Simulation summary

When aluminum-site titanium (Ti_Al) (site 3 of 3) in Al3Tl3Se5Te (No. 8) (site fraction 1/9) is calculated with LDA, the net spin magnetization integrated over the cell is 1 μ_B and the largest atomic spin magnetic moment is 1.022 μ_B. We ran GGA-PBE on the (11-20) surface plane of ZnSiN2 (No. 156) (9.2 Å slab) and found that its γ_surf is 0.87 J/m^2. When the (11-20) surface plane of CdMgS2 (No. 160) (8.1 Å slab) is calculated with HSEsol, the calculated energy band gap is 3.38 eV. When the (001) surface plane of monoclinic TaLaO4 (7.6 Å slab) is calculated with LDA, the electron affinity χ is 1.95 eV. When Ga substituting for Si (next to 2 Ge, 1 Pd and 5 Pt) in Pt3PdGeSi3 (Pm) (16.7% Ga) is calculated with GGA-PBEsol, the cell length a is 5.616 Å, the b-axis lattice constant is 3.578 Å, the c lattice constant is 6.051 Å, the ⟨d_NN⟩ (dopant site, 8-fold coordination) is 2.664 Å and the volume change per atom is 0.448 %. We ran TPSS on a neutral silicon monovacancy (V_Si) (site 3 of 3) in MoW3Si8 (No. 71) (36 atoms per supercell) and found that its D(E) averaged from about 0.4 eV below to about 0.4 eV above E_F is 0.297 states/eV per atom. We ran SCAN on the (11-20) surface of InAlSb2 (P3m1) (8.9 Å film) (remark: doubtful: it includes the strain energy of another functional's geometry) and found that its γ_surf is 0.47 J/m^2. When the (11-20) surface plane of HfPdO3 (No. 148) (11.0 Å slab) is calculated with r²SCAN (remark: doubtful: the cells may differ in a second way, such as a distortion that only some of them made, so their differences needn't come from the stated change), the ionization potential is 6.08 eV. We ran MACE-MPA-0 (machine-learned potential) on rhodium-site platinum (Pt_Rh) in Al4RhRu3 (No. 229) (site fraction 1/4) and found that its energy of substitution is -0.32 eV. We ran r²SCAN on an isolated sheet of CoFeCd2Br8 (remark: doubtful: the cell isn't fully relaxed) and found that its largest atomic spin magnetic moment is 3.739 μ_B. We ran GGA-PBE on the (010) surface plane of NiCoGe2 (No. 26) (17.9 Å slab) and found that its WF is 4.41 eV. We ran MS2 on the (010) surface plane of loellingite FeAs2 (18.0 Å slab) (remark: doubtful: it includes the strain energy of another functional's geometry) and found that its γ_surf is 1.54 J/m^2.